| Formula | Symmetry | System | Functional | Workfunction [eV] |
|---|---|---|---|---|
| CrV₂O₅(100) surface | Cmcm, orthorhombic | - | DFT (r2SCAN) | 4.18 |
| Ti₆TaRu₇(101̄1) surface | R3̄, rhombohedral | - | DFT (r2SCAN) | 3.76 |
| Ir₃Si₄(310) surface | Pnma, orthorhombic | - | DFT (r2SCAN) | 4.82 |
| ZrSb2 | P4/nmm | (001) surface | DFT (r2SCAN) | 5.04 |